Calculated properties

| Compound | Case | Method | Remark | Energy of mixing from In3Se2S and In3Te2S as such sheets [meV/atom] |
|---|---|---|---|---|
| In6Te3SeS2 | atomically thin sheet | PBEsol | doubtful: it includes the strain energy of another functional's geometry | -1.358 |